[PET-OMat-S (machine-learned potential)] Cd3S2Se in P-3m1, +1% (10-10) biaxial strain: volume per atom = 22.0 Å^3/atom
[PBE] intermetallic Fe4Co in Fmmm, ε_[010] = -2%, uniaxial: lattice parameter a = 2.868 Å, b-axis lattice constant = 3.939 Å, c-axis length = 20.16 Å, crystallographic density Dx = 8.235 g cm⁻³, average nearest-neighbor distance = 2.436 Å, distance from cobalt to the closest atom in its first coordination shell = 2.436 Å
[optB88-vdW] HfTaNbN3 in Imm2, at 8 GPa: electronic density of states near the Fermi level (within about 0.2 eV) = 0.331 states/eV per atom
[PBE+D3] Hg2PBr in R3m: electronic density of states near the Fermi level (within about 0.2 eV) = 0.131 states/eV per atom
[LDA] SnTiMoTe6 in Cm, +1% biaxial strain in the (001) plane: calculated Eg = 0.00 eV
[PBE] Al5N4As in I-4: formation energy per atom = -1.01 eV atom⁻¹
[r²SCAN] gallium selenide GaSe, isolated sheet, +0.75% in-plane biaxial strain (remark: without LO-TO splitting): highest phonon wavenumber at q = 0 (without LO–TO splitting) = 305 cm-1
[PBEsol] strontium ruthenium iron oxide Sr2RuFeO6 in Fm-3m: magnetization M = 0.60 μB/atom